MoW3O8 (molybdenum tungsten oxide) (space group Pm-3m, #221) | LDA (remark: doubtful: it includes the strain energy of another functional's geometry) | MoO2–WO2 mixing energy (Fm-3m endmembers as reference): 2.452 meV/atom